First-principles data

F interstitial in amorphous In-Zn-O (In:Zn = 2:1), averaged across sites | DD-PBE0 (remark: a learned potential made the glass; not checked against measurements; a lower hop is often missed; one hop doesn't show how mobile it is) | smallest single-hop migration energy barrier for F at charge -1 0.99 eV